Calculated properties

Compound & Symmetry & System & Theory & Result \\
\hline
ordered CdSe$_{0.6}$Te$_{0.4}$ & Immm & - & r2SCAN+rVV10 & DOS within ~0.2 eV of E$_F$ 0.177 states/eV per atom \\
LaPdSi & I4$_1$md & uniaxial [110] strain of +0.75% & r2SCAN meta-GGA & DOS within ~0.2 eV of E$_F$ 0.574 states/eV per atom; energy difference ΔE with respect to the unstrained lattice 0.315 meV/atom; uniaxial normal stress (compression negative) 0.637 GPa \\